When C on Si's site next to Si on C's site in 4H-SiC [P63mc] (4H polytype, charge 0, on the Si site with 4 C at 1.88 to 1.89 Å and the C site with 4 Si at 1.88 to 1.90 Å, atom: Si with 1 C at 1.85 Å and 3 Si at 2.19 to 2.20 Å, part of the defect) is calculated with HSE06 ΔSCF on r2SCAN geometries (remark: such values missed their lab check; the frozen core may make Si's shifts 10 to 20% too large), the core-level Si 2p binding-energy shift (relative to the mean over Si's sites in the perfect crystal) is -2.34 eV.

We ran PBEsol ΔSCF on HSE06 geometries on a Si atom (bonded to 1 H at 1.50 Å, 2 Si at 2.34 to 2.35 Å and 1 Ge at 2.40 Å; bonded to the added H; 1.5 Å into the Si0.75Ge0.25 from the Si0.75Ge0.25/SiO2 interface at the channel's upper face) at a Si vacancy with added 3 H (charge -1; 3.2 Å into the Si0.75Ge0.25 from the Si0.75Ge0.25/SiO2 interface at the channel's upper face) in a stack of HfO2/SiO2 on Si0.75Ge0.25(001) pseudomorphically strained to Si (remark: atoms' shifts narrowly missed their lab check; one small model of the interface; the alloy is an ordered stand-in; the frozen core made Si's shifts 12% too large in test molecules) and found that its core-level Si 2p binding-energy shift (relative to the mean line inside the Si0.75Ge0.25 without the defect) is -0.51 eV, its initial-state part of the Si 2p shift (relative to the mean line inside the Si0.75Ge0.25 without the defect) is -0.78 eV and its final-state (screening) part of the Si 2p shift (relative to the mean line inside the Si0.75Ge0.25 without the defect) is 0.27 eV.

When a Si atom (bonded to 3 C at 1.87 to 2.01 Å; 1.8 Å from the defect's centre; 3.5 Å into the 4H-SiC from the interface at the Si face (0001) of 4H-SiC) at a C vacancy (charge 0; 3.8 Å into the 4H-SiC from the interface at the Si face (0001) of 4H-SiC) in a stack of SiO2 on the polar faces of 4H-SiC is calculated with PBEsol ΔSCF on HSE06 geometries (remark: atoms' shifts narrowly missed their lab check; one small model of the interface; the frozen core made Si's shifts 12% too large in test molecules), the core-level Si 2p binding-energy shift (relative to the mean line inside the 4H-SiC without the defect) is -0.08 eV, the initial-state part of the Si 2p shift (relative to the mean line inside the 4H-SiC without the defect) is 0.43 eV and the final-state (screening) part of the Si 2p shift (relative to the mean line inside the 4H-SiC without the defect) is -0.51 eV.

We ran PBEsol ΔSCF on HSE06 geometries on a Si atom (bonded to 4 Si at 2.31 to 2.35 Å; 4.0 Å from the defect's centre; 4.2 Å into the Si from the interface) at a Si vacancy (charge -1; spin moment 1 μB; 0.9 Å into the Si from the interface) in a stack of SiO2/Si(111) (remark: atoms' shifts narrowly missed their lab check; one small model of the interface; the mean of any spin-split line; the carrier is trapped on other atoms nearby; the frozen core made Si's shifts 12% too large in test molecules; not converged with the cell's size) and found that its core-level Si 2p binding-energy shift (relative to the mean line inside the Si without the defect) is -0.49 eV.